{"compound": "SrHfO3 (perovskite)", "system": "pseudomorphic (110) layer, in-plane strain εxx = εyy = 0%, P-1, pseudocubic axes b ≥ a, one domain, constant-strain conditions at 0 K", "method": "LDA", "remark": "not checked against measurements", "permittivity between fields of ±1 MV/cm (normal to the film)": 28.6, "polarization induced by 1 MV/cm (normal to the film) [μC/cm²]": 2.45, "energy density stored at 1 MV/cm (normal to the film) [J/cm³]": 1.23}
{"compound": "am-SiO2 with a surface OH concentration of 4.1 per nm²", "system": "surface O atom (bonded to Si, and to Hf of the adsorbate; 0.5 Å below the adsorbate-free surface's top heavy atom; one of 2 alike) beside the adsorbed product of the step O-H* + O-HfBr3* → (O)2HfBr2* + HBr (earlier: HfBr4 binds at O-H and loses Br as HBr), adsorbed at an areal density of 0.69/nm²", "method": "r²SCAN on r²SCAN+rVV10 geometries", "remark": "one small patch, and a learned potential made the glass; the surface is metastable, as it has a lower form; the product may have lower forms", "Bader charge of O (ground state) [e]": -1.41, "Bader charge of O (with the core hole, counting its charge) [e]": -0.81, "range of the initial-state O 1s shifts over the like atoms (highest less lowest) [eV]": 0.11}
{"compound": "Cr3Si-type AlMo3", "system": "after r2SCAN structural relaxation", "method": "r²SCAN+SOC", "product ρλ of resistivity and mean free path (constant mean free path) [×10⁻¹⁶ Ω m²]": 14.5}
{"compound": "aluminum nitride (AlN)", "system": "N vacancy neighboring H at an interstitial site, charge -1, spin 1/2, about C1 symmetry, nucleus: H with 2 Al at 1.64 to 1.65 Å, part of the defect, 3.28 Å from the atom with the most spin", "method": "r²SCAN on HSE06 geometries", "isotropic ¹H hyperfine coupling a [MHz]": 1.77, "axial ¹H hyperfine coupling b (A∥ = a + 2b) [MHz]": -2.88, "net spin on the atom (in its Voronoi cell) [electrons]": 0.035}
{"compound": "Si3≡Si• dangling bond near the SiO2/Si(001) interface, model 3", "system": "0.8 Å into the Si from interface 2, total charge +1, reaction: Si-H + H on an anion → bare Si + H2", "method": "r²SCAN + transition-state theory with a kT/h prefactor", "remark": "one path at one site in one model; the H2 is bound to the site; the same calculation in HSE06 missed its lab check", "log10 of the zero-point-corrected reverse rate per second (at 125 °C)": 10.3, "log10 of the zero-point-corrected reverse rate per second (at 400 °C)": 11.6}
{"compound": "HNMe2 adsorbed on bare amorphous InGaZnO4", "system": "coverage 0.86 per nm², intact", "method": "RPBE-D3//r²SCAN+rVV10", "remark": "not checked against measurements; one small patch, and a learned potential made the glass", "adsorption energy (negative if bound) [eV]": -1.78}
{"compound": "H2O2 adsorbed on β-Si3N4(0001) with 6.0 F and 6.0 NH per nm²", "system": "coverage 0.67 per nm², intact", "method": "RPBE-D3//r²SCAN+rVV10", "remark": "not checked against measurements", "adsorption energy (negative if bound) [eV]": -0.45}
{"compound": "fragmentation of an adsorbed star-shaped C4 cluster into adsorbed CCC and a carbon adatom on aluminum-terminated RuAl(100)", "system": "star-C4: three bare carbon atoms around a fourth", "method": "RPBE//rev-vdW-DF2", "activation barrier from the adsorbed reactant [eV]": 0.19}
{"compound": "cluster of 6 Mo atoms on TiN(111) where the next N layer is replaced in full by F", "system": "lowest-energy structure found, unreacted with the surface", "method": "r²SCAN+rVV10", "remark": "this method missed its lab check; rests on an intact structure that is metastable against reacting with the surface; an idealized termination", "binding energy per atom against isolated adatoms (positive if bound) [eV]": 2.67, "energy to detach one atom as an isolated adatom [eV]": 4.17, "energy per atom relative to the bulk metal [eV]": 3.12, "binding energy per atom against free atoms (positive if bound) [eV]": 2.87, "energy to split into adsorbed clusters of 3 and 3 atoms [eV]": 6.29}
{"compound": "bare Cu(111)", "system": "reaction RuCpEt(CO)2 → Ru(C5H5)(CO)2* + Et* (RuCpEt(CO)2 = dicarbonyl(cyclopentadienyl)(ethyl)ruthenium), 0.88 nm² cell", "method": "optB88-vdW//r²SCAN+rVV10", "remark": "r2SCAN+rVV10 missed its lab check on barriers; a lower path may exist; the saddle may be that of another motion", "activation barrier (from the adsorbed state) [eV]": 0.99, "transition-state energy (relative to the separated reactants) [eV]": 0.18}
{"compound": "conversion of Ir(acac)(CO)2 to Ir(SiH2Cl)(acac)Cl(CO)2 by vapor-phase oxidative addition of SiH2Cl2", "system": "acac: acetylacetonate", "method": "transition-state theory with Eckart tunneling on ωB97M-V//ωB97X-D3(BJ)", "remark": "this method missed its lab check on rates; part of the path wasn't followed, so the barrier may be higher; may be far slower at low pressure", "log10 of the reaction probability per collision (100 °C, high-pressure limit)": -17.2, "log10 of the reaction probability per collision (200 °C, high-pressure limit)": -14.8, "log10 of the reaction probability per collision (300 °C, high-pressure limit)": -13.2, "log10 of the reaction probability per collision (400 °C, high-pressure limit)": -12.1}
{"compound": "the aqueous cleavage of the Si-Si bond of SiH2F-SiH3 (a cluster model of silicon) by HF2⁻", "system": "3 further explicit waters, etchant at 1 mol/L, associative path", "method": "PBE0-D3(BJ)/SMD//B3LYP-D4", "remark": "this method missed its lab check; the change with temperature is unreliable", "log10 of the Eyring rate per bond in s⁻¹ (80 °C, 1 mol/L of etchant)": 1.2}
{"compound": "third transition state in the aqueous cleavage of the Ge-N bond of Ge(OH)3-NHGe(OH)3 (a cluster model of the oxidised surface of a nitride of Ge) by H2O2 (keeping its O-O bond)", "system": "3 further explicit waters, etchant at 1 mol/L, associative path; at this point: Ge-N breaks", "method": "B3LYP-D4/C-PCM", "Ge-N distance (bond to the leaving group) [Å]": 2.844, "magnitude of the imaginary frequency [cm-1]": 56}
{"compound": "monoclinic ZrO2", "space_group": "P21/c", "system": "C on O's site next to a vacancy of O, charge +1, spin 1/2, on the O site with 4 Zr at a mean 2.21 Å and the O site with 3 Zr at a mean 2.09 Å, about C1 symmetry, nucleus: Zr with 5 O at 2.05 to 2.18 Å and 1 C at 2.18 Å, 2.18 Å from the atom with the most spin", "method": "PBEsol on HSE06 geometries", "remark": "this charge is never the stable one; the isotropic part lacks core polarization", "axial ⁹¹Zr hyperfine coupling b (A∥ = a + 2b) [MHz]": -4.67}
{"compound": "a 6-layer stack of MoS2 in AbA BcB AbA BcB AbA BcB stacking", "system": "sites lettered from the bottom, anions in capitals", "method": "r²SCAN+rVV10", "remark": "not checked against measurements", "valence band maximum relative to the vacuum above (at Γ) [eV]": -5.527, "share of the valence band maximum on layer 1 from the bottom [%]": 4, "share of the valence band maximum on layer 2 from the bottom [%]": 18, "share of the valence band maximum on layer 3 from the bottom [%]": 29, "share of the valence band maximum on layer 4 from the bottom [%]": 31, "share of the valence band maximum on layer 5 from the bottom [%]": 16}
{"compound": "Si(110), with one H on each top Si atom", "system": "etch step (*Si)SiF3 + H2O(g) → *SiH + SiF3(OH)(g) (H2O breaking the last Si-Si back bond; once the site has reacted with 2 HF), 1.25 nm² cell", "method": "r²SCAN+rVV10", "zero-point correction to the activation barrier (from the adsorbed state) [eV]": 0.03, "zero-point correction to the transition-state energy (relative to the separated reactants) [eV]": 0.06, "zero-point correction to the adsorption energy before reaction [eV]": 0.03}
{"compound": "gaseous Ta(NMe2)4⁻", "system": "singlet, anion of: tetrakis(dimethylamido)tantalum", "method": "ωB97X-D3(BJ)", "remark": "the ion is at best metastable", "Ta-N distance (center to ligand) [Å]": 2.076, "smallest N-Ta-N angle [degrees]": 90, "largest N-Ta-N angle [degrees]": 180}
{"compound": "aqueous Zr-O scission with HF as the etching species (Zr(OH)3-OZr(OH)3 cluster for ZrO2)", "system": "3 additional explicit waters, etchant concentration 1 mol/L, via initial coordination of the entering group to the metal", "method": "ωB97M-V/SMD//B3LYP-D4", "remark": "this method missed its lab check; the metal has fewer neighbors than in many solids, so may react far more easily than its film; the metal may hold too few waters; ωB97M-V's barriers on metals are below measured ones; forms with a further bridge, which can be much lower, were left out", "gas-phase electronic part of the Gibbs energy barrier at 25 °C [kJ/mol]": 57.3, "continuum solvation part of the Gibbs energy barrier at 25 °C [kJ/mol]": -10.4, "zero-point part of the Gibbs energy barrier at 25 °C [kJ/mol]": 3.4, "thermal enthalpy part of the Gibbs energy barrier at 25 °C [kJ/mol]": -4.6, "entropic (-TΔS) part of the Gibbs energy barrier at 25 °C [kJ/mol]": 9.4}
{"compound": "HfO2 in the tetragonal P42/nmc structure with Er replacing 6.25% of the cations, charge-balanced by vacancies on 1.56% of the O sites", "system": "0 GPa, Hf30Er2O63 quasirandom supercell, single configuration", "method": "LDA", "remark": "not checked against measurements", "mean optical permittivity": 5.17}
{"compound": "unimolecular gas-phase decomposition of AlH2(SiH3) to AlH2 + SiH3", "method": "CCSD(T)//ωB97X-D3(BJ)", "remark": "not checked against measurements", "bond dissociation energy at 0 K [eV]": 2.98}
{"compound": "amorphous oxide of Ga and Zn in the atomic ratio 1:1", "system": "Zn atom (neighbours O at 1.94, 2.02, 2.03 and 2.11 Å; H at 1.89 Å; nearest metal Zn at 2.80 Å; 1.89 Å from the defect) at interstitial H (charge 0; as H on metal; nearest metals Zn at 1.8 Å, Zn at 1.9 Å, Ga at 2.5 Å, Ga at 3.2 Å and Zn at 3.5 Å)", "method": "r2SCAN", "remark": "a learned potential made the glass; the structure isn't a minimum in HSE06; this form is never the stable one in HSE06", "net s spin on the atom (in its PAW sphere) [electrons]": -0.006, "net p spin on the atom (in its PAW sphere) [electrons]": 0.001, "net d spin on the atom (in its PAW sphere) [electrons]": 0.039}
{"compound": "the transition state of the gas-phase oxidative addition RhCp + Si2H6 → Rh(SiH3)2Cp", "system": "triplet path, step 2 of 2", "method": "ωB97X-D3(BJ)", "magnitude of the imaginary frequency [cm-1]": 161, "Rh-H distance (additional bond between the two reactants) [Å]": 1.74, "Rh-H Mayer bond order (additional bond between the two reactants)": 0.37, "total Hirshfeld charge on the first reactant's atoms [e]": 0.11, "net spin population on the first reactant's atoms": 1.77}
{"compound": "monoclinic hafnium oxide", "space_group": "P21/c", "system": "F at an interstitial site neighboring H at an interstitial site, net magnetization 1 μB (q = -1), 0 μB (q = -2), metastable geometry for q = -1", "method": "DD-r²SCAN", "remark": "one charge is never the lowest (negative U); the pair isn't bound at some charges; such values missed their lab check", "emission width at 0 K (electron capture at charge -1) [eV]": 0.69}
{"compound": "gaseous Al2(C6H11O)2Cl4 in the saturated vapor over solid Al2(C6H11O)2Cl4 (C6H11O has SMILES [O-]C1CCCCC1)", "system": "crystal of discrete molecules packed in P-1, 1 f.u. in the primitive cell", "method": "r²SCAN-D4//rev-vdW-DF2", "remark": "the same calculation in rev-vdW-DF2 missed its lab check on differences between like compounds; melting and decomposition are ignored; this method overstates metal-organics' vapor pressures, on average over tenfold", "mole fraction (at the temperature where the vapor pressure is 1 Torr)": 1}
{"compound": "amorphous In-Ga-Zn oxide (In:Ga:Zn = 4:2:3)", "system": "Ga atom (bonded to 5 O; 3.92 Å from the defect) at an O vacancy holding two H (charge +2; as one H on metal and a hydroxyl; the missing O was bonded to 4 In; nearest metals In at 2.1 Å, In at 2.3 Å, In at 2.6 Å, In at 2.6 Å and In at 3.3 Å)", "method": "HSE06 on r²SCAN geometries", "remark": "such values missed their lab check; a learned potential made the glass", "quadrupole coupling C_Q of ⁷¹Ga [MHz]": -13.4}
{"compound": "amorphous indium gallium zinc oxide with an atomic ratio of In:Ga:Zn = 1:1:2", "system": "O atom (bonded to 3 In and 1 Zn; 2.95 Å from the defect) at an O vacancy holding one H (charge +1; as H on metal; the missing O was bonded to 1 Ga and 2 Zn; nearest metals Zn at 1.7 Å, Zn at 1.8 Å, Ga at 2.6 Å, Zn at 3.1 Å and Ga at 3.2 Å)", "method": "r2SCAN", "remark": "such values missed their lab check; a learned potential made the glass", "quadrupole coupling C_Q of ¹⁷O [MHz]": 3.43, "field-gradient asymmetry η": 0.63}
{"compound": "HCN* on Al/Sc-terminated Al3Sc(111)", "method": "rev-vdW-DF2", "remark": "this method missed its lab check on binding energies", "harmonic free energy of adsorption at 10 Pa (200 °C) [eV]": -0.52, "harmonic free energy of adsorption at 10 Pa (300 °C) [eV]": -0.26, "harmonic free energy of adsorption at 10 Pa (400 °C) [eV]": -0.01}
{"compound": "an isolated pair of neutral Rb and Pd atoms", "system": "lowest electronic state found, the interaction energy over the bare nuclei's repulsion", "method": "scalar-relativistic r²SCAN", "remark": "not checked against measurements", "screening function (2.2 Å apart)": -8.8e-05, "screening function (2.4 Å apart)": -0.000135}
{"compound": "loss of one Cl atom from adsorbed MoOCl4 to the Mo(110) surface, leaving MoOCl3* and Cl*, at a chlorine precoverage of 5.3 atoms per nm²", "system": "cell cross-section 1.12 nm^2", "method": "r²SCAN+rVV10//rev-vdW-DF2", "remark": "the same calculation in rev-vdW-DF2 missed its lab check on clean surfaces' barriers; the layer rearranges into a higher form than its reference, and a lower one may exist", "energy of the transition state relative to the gas-phase reactant [eV]": -4.87}
{"compound": "hydroxylated alpha-Al2O3 (0001) surface with 15.3 bridging OH groups per square nanometre", "system": "reaction O-H* + Zr(NEtMe)4 → O-Zr(NEtMe)3* + HNEtMe (first ligand exchange), periodic surface cell, 1.37 nm²", "method": "rev-vdW-DF2//r²SCAN+rVV10", "remark": "not checked against measurements", "adsorption energy before reaction (negative if bound) [eV]": -1.13, "reaction energy (from the separated reactants to the separated products, at the best site found) [eV]": -1.95, "reaction energy (from the separated reactants to the adsorbed products, before desorption) [eV]": -0.73}
{"compound": "Cl substituting for Al at the metastable form of the coincidence interface of Al3Sc(111) with N-terminated wurtzite AlN(000-1)", "system": "most stable solute position, Γ = 1/1.16 atoms/nm², 4:13 interface supercell, twisted by 13.9°, AlN lattice strained 3.2% and 3.2%", "method": "r2SCAN", "remark": "an idealized interface, with no sites tried inside the AlN; the clean interface may be only metastable", "shortest Cl-Al distance from the solute [Å]": 2.44, "shortest Cl-Sc distance from the solute [Å]": 2.54, "shortest Cl-N distance from the solute [Å]": 2.91, "Bader charge of the Cl solute [e]": -0.94, "Voronoi volume of the Cl solute [Å³]": 20.7}
{"compound": "180° domain wall parallel to (21-30) in GaN (wurtzite, P6_3mc)", "system": "IDB*, kink density 1 per 2.5 cells, wall displacement via kink migration, εxx = εyy = +3% with z along the polar axis", "method": "r2SCAN", "remark": "not checked against measurements", "wall energy [mJ/m²]": 304.9, "barrier for the whole wall to move one step [mJ/m²]": 168.8, "change in polarization across the wall [μC/cm²]": 246.3}